Computed values

Within r²SCAN, the Zn₅Sr (112̄1) surface [P6/mmm] is found to have a surface energy per unit area of 0.91 J/m^2.
Within r²SCAN+rVV10, GeSi5C6 [P31m] is found to have a net magnetization of 0.00 μB per atom.
C14 Al₂Hf [P6₃/mmc] was studied in GGA-PBEsol, where its bulk modulus B0 equals 125 GPa.
ZnBe3Se4 [I-42m] was studied in r²SCAN+rVV10, without spin-orbit coupling, at 300 K, where its electron density-of-states effective mass equals 0.54 m₀ and its density of states effective mass of holes mdh equals 1.32 m₀.
GaCo₄Ge₃ [R3] was studied in r²SCAN, where its elastic shear modulus equals 92 GPa and its modulus of elasticity equals 234 GPa.
Within r²SCAN+rVV10, SiS [Cmcm] is found to have a bulk modulus B0 of 32 GPa.
As measured, Sr2Nb2O7 (Cmc21) has a band gap of 4.0 eV (layered perovskite) and a band gap of 4.1 eV ((110) layered perovskite). Within HSE, layered perovskite strontium pyroniobate [Cmc2₁] is found to have a computed minimum direct band gap of 4.41 eV and a computed band gap in the presence of spin-orbit coupling of 4.20 eV.
As measured, YAsO4 (I41/amd) has a density of 4.866 g/cm³ (chernovite, single crystal, calculated from X-ray cell). chernovite-(Y) (yttrium arsenate) was studied in r²SCAN, where its volumetric mass density equals 4.81 g/cc, its energy relative to the most stable decomposition products equals -191 meV/atom and its cohesive energy of the solid equals 5.68 eV/atom.